Q: What does r2SCAN give for orthorhombic Mo4WNb2 (Fmm2) (at 4 GPa)?
A: The d_max from W to its first coordination shell is 3.219 Å and the change in cell volume is -1.541 %.

Q: What does r2SCAN give for orthorhombic Mo3W2Ta3 (Imm2) (-0.5% biaxial strain in the (010) plane)?
A: The d_max from W to its first coordination shell is 3.206 Å and the perpendicular strain ε⊥ along the (010) normal is 0.544 %.

Q: What does r2SCAN give for orthorhombic Al10Pt2WMoNb2 (Fmm2) (at 2.5 GPa)?
A: The d_max from W to its first coordination shell is 2.916 Å and the change in cell volume is -1.495 %.

Task: estimate the r2SCAN result for monoclinic Ni2WTiSi2 (P21/m) (at 2.5 GPa).
Answer: d_max from W to its first coordination shell 3.219 Å and change in cell volume -1.096 %

Task: estimate the PBEsol result for orthorhombic Co2IrW (Cmcm) (+1.6% biaxial strain in the (010) plane).
Answer: d_max from W to its first coordination shell 2.688 Å and perpendicular strain ε⊥ along the (010) normal -1.124 %

Q: What does r2SCAN give for orthorhombic W13Ta3 (Amm2) (+1% uniaxial strain along [010])?
A: The d_max from W to its first coordination shell is 2.804 Å and the strain averaged over the two transverse directions is -0.298 %.

Q: What does r2SCAN give for orthorhombic NiRuMoW (Pmm2) (+0.8% uniaxial strain along [010])?
A: The d_max from W to its first coordination shell is 2.747 Å and the strain averaged over the two transverse directions is -0.248 %.

Task: estimate the r2SCAN result for orthorhombic Ti3WO8 (Immm) (-2.4% biaxial strain in the (001) plane).
Answer: d_max from W to its first coordination shell 1.974 Å and perpendicular strain ε⊥ along the (001) normal 1.153 %